formula  case  functional  remark  E(+4/+2) − EV, with EV of amorphous Al2O3 [eV]
an O vacancy with added 2 H near the interface of amorphous Al2O3 on amorphous SiO2  5.2 Å into the amorphous Al2O3 from interface 1  HISS  one site in one model; the passivant doesn't stay bonded at the defect; includes a wider rearrangement of the stack; an unsure charge correction; the same calculation in HSE06 missed its lab check  2.89